r2SCAN predicts that Σ3 (112)[1-10] symmetric tilt grain boundary of CsCl-structured RuAl with substitutional Al on Ru sites (solute concentration per unit boundary area: 4.59 nm⁻²) (remark: the solute changed the boundary's structure) has a shortest Al-Ru distance of 2.50 Å, a shortest Al-Al distance of 2.58 Å and an expansion normal to the boundary, relative to the clean one of 0.04 Å. r2SCAN predicts that Al at the (11-21)[1-100] symmetric tilt grain boundary in hcp Ru (substituting for Ru, 1.19 solute atoms per nm²) has a shortest Al-Ru distance of 2.53 Å, a Bader charge of the Al solute of 2.03 e and an expansion normal to the boundary, relative to the clean one of -0.01 Å.